DFT results

## NaPuO$_2$ [C2/c]
r2SCAN+U results
nearest-neighbour Pu–O distance: 2.37 Å
nearest-neighbour Na–O distance: 2.44 Å

## Sc$_4$GaGeO [Cmcm]
r2SCAN results
volume per atom: 18.3 A^3/atom

## Ca$_7$H$_{12}$Cl$_2$ [P-6]
r2SCAN shifted to the HSE06 gap results
refractive index for 589 nm light polarised normal to the c axis: 1.99
refractive index n$_c$ at 589 nm: 1.96

## SrPd$_2$ [P6$_3$/mmc]
r2SCAN results
ρλ along the worst axis: 60.8 ×10⁻¹⁶ Ω m²

## LaFe$_2$SnO$_6$ [P1]
r2SCAN+U results
magnetization: 0.094 T

## 6H hexagonal perovskite Ba$_3$Cr$_2$MoO$_9$
r2SCAN+U results
bulk modulus: 140 GPa

## TlLa$_2$FeO$_6$ [P2$_1$/c]
r2SCAN+U results
principal component of the electric field gradient at the lanthanum site: -13.1 ×10²¹ V/m²
La quadrupolar asymmetry parameter η$_Q$: 0.25
La quadrupolar coupling magnitude: 65.3 MHz
highest La NQR frequency: 13.9 MHz
principal component of the electric field gradient at the iron site: -1.38 ×10²¹ V/m²
Fe quadrupolar asymmetry parameter η$_Q$: 0.99

## Cu$_5$Ag$_3$ [P4/mmm]
r2SCAN results
nearest-neighbour spacing d(Cu–Cu): 2.46 Å
nearest-neighbour Cu–Ag distance: 2.70 Å
nearest-neighbour spacing d(Ag–Ag): 2.81 Å

## SrCo2In5 [Immm]
r2SCAN results
magnetization M: 0.00 μB/atom

## Sr$_2$PdZnN [P2$_1$/m]
r2SCAN results
elastic tensor component C$_{46}$: 4.0 GPa

## TiNb$_2$O$_7$ [P1]
r2SCAN results
bulk modulus: 167 GPa

## Li$_6$Ir$_2$Ga [R-3m]
r2SCAN results
nearest-neighbour Ir–Ga distance: 2.45 Å
nearest-neighbour spacing d(Li–Li): 2.47 Å